compound, symmetry, theory, result
Hf5C4N, "R-3m, no. 166", PET-OMat-S (machine-learned potential), lowest zone-center optical phonon frequency (negative if imaginary) 73.36 1/cm
Fe3NiS6, R-3, PET-OMat-S (machine-learned potential), lowest zone-center optical phonon frequency (negative if imaginary) -108.7 1/cm
Na2AgRhCl6, "Fm-3m, no. 225", PET-OMAD-S (machine-learned potential), lowest zone-center optical phonon frequency (negative if imaginary) -93.01 1/cm
Zr2RuGe2, "P4/mbm, no. 127", DFT (PBEsol), lowest zone-center optical phonon frequency (negative if imaginary) -35.31 1/cm
Mg5S4Te, I-4, SevenNet-0 (machine-learned potential), lowest zone-center optical phonon frequency (negative if imaginary) 87.95 1/cm
ordered Mg0.4Cd0.4Zn0.2Se, "Imm2, no. 44", DFT (PBEsol), lowest zone-center optical phonon frequency (negative if imaginary) 32.78 1/cm; photon energy at which the absorption coefficient reaches 10 μm⁻¹ 2.772 eV; spectral reflectance at 589 nm 22.91 %; real refractive index (589 nm) 2.799; k at 589 nm 0.301; real refractive index (193 nm) 2.042
IrHgSe4, "P2/m, no. 10", DFT (PBEsol), lowest zone-center optical phonon frequency (negative if imaginary) 49.34 1/cm
Li3MgTl4, "P-4m2, no. 115", PET-OMAD-S (machine-learned potential), lowest zone-center optical phonon frequency (negative if imaginary) -40.73 1/cm